Computed values

* In3Al3P3SbAs2 (Pm): HSEsol (remark: doubtful: it includes the strain energy of another functional's geometry) energy of mixing from InAlPAs and InAlPSb in the Pmm2 structure 6.419 meV/atom